Compound; Space group; Case; Functional; Remark; Result
In₂TeSe₂; #9; -; r2SCAN+rVV10; -; cell volume per atom 31.1 A^3/atom
Ti₄C₃; #12; -; r²SCAN; -; bulk modulus K 202 GPa
Ca₁₆CoSi₇O₃₂; #1; -; r²SCAN; -; bulk modulus K 108 GPa
orthorhombic ZrRuP; -; -; r2SCAN+rVV10; -; magnetic moment per atom 0.00 μB/atom
YGeSi; #63; -; r²SCAN; -; formation energy -0.60 eV/atom
Zr₅SnSb₃; #193; -; r²SCAN; -; cell volume per atom 22.1 A^3/atom
RbInTe; #62; -; rev-vdW-DF2; -; calculated Eg 0.75 eV
Hg₁₂Cd₁₁TiO₂₄; #12; -; r²SCAN; -; magnetic moment per atom 0.00 μB/atom
Sc₂Fe₃Ru; #194; -; r²SCAN; -; magnetic moment per atom 1.04 μB/atom
V64ZnSi31C32; P-6m2; -; r²SCAN; -; calculated Eg 0.00 eV
InVCl₃; #148; -; r2SCAN+rVV10; -; cell volume per atom 26.4 A^3/atom
Hf5Zr2N2; C2/m; -; r²SCAN; -; cell volume per atom 18.2 A^3/atom
Cd₁₅MnO₁₆; #229; -; HSE; the magnetic order is undecided; "largest atomic magnetic moment 4.35 Bohr magnetons; volume magnetization μ0M 0.14 T"
Ho₅Tl₃; #140; neutral Tl vacancy, Tl-rich regime; r²SCAN; -; E_form 2.25 eV
La₃InTe₆; #18; neutral In vacancy; r²SCAN; -; change in net spin moment caused by a single vacancy 1 Bohr magnetons
BaC₂O₂N₂; #167; gap: HSE06, wavelength: 589, thickness: 500; r2SCAN+rVV10 with independent particles and HSE06's gap; -; "spread in the absorption edge across light polarizations 0.00 eV; linear absorption coefficient at a wavelength of 589 nm 0.00 per μm; maximum theoretical power conversion efficiency (PCE) of a solar absorber layer 500 nm thick 0.0 %; electronic contribution to the relative permittivity at the independent-particle level 3.21; Abbe number (νd) 37.0"